We ran r2SCAN+rVV10 on a surface Ti atom (bonded to 8 Si, and to O of the adsorbate; level with the adsorbate-free surface's top heavy atom) beside intact adsorbed EtOH on clean C54-TiSi2(001) (coverage 0.64 per nm²) (remark: the thin slab distorts; the surface is metastable, as it has a lower form) and found that its shortest Ti–Si bond length is 2.58 Å, its longest Ti–Si bond length is 2.89 Å and its surface–adsorbate Ti–O bond length is 2.14 Å.